First-principles data

RbBe2UCl8 (No. 148) by r2SCAN+U => magnetization 0.11 T
C14H24CuN2O10S4 (No. 2) by r2SCAN+rVV10 => magnetization 0.022 T
C11H10ClCuN3O2 (No. 2) by r2SCAN+rVV10 => magnetization 0.042 T
CsFePuS3 (No. 11) by r2SCAN+rVV10 => magnetization 0.068 T, spin polarisation P(E_F) 100 %